Calculated properties

Crystal & Space group & Theory & Computed E$_{gap}$ [eV] \\
\hline
ZnHg$_{4}$Se$_{4}$Te & Imm2 & LDA & 0.00 \\